First-principles data

formula  symmetry  system  theory  result
Sc$_3$Ni$_9$Ga$_4$  Pm$\bar{3}$m  -  GGA-PBE  magnetization M 0.00 Bohr magnetons per atom
ordered Mg$_{0.375}$Cd$_{0.25}$Zn$_{0.375}$S  Cmm2  same cell size and shape as Mg$_3$Cd$_2$Zn$_3$Se$_8$  PBE0@PBE  calculated bandgap energy 3.36 eV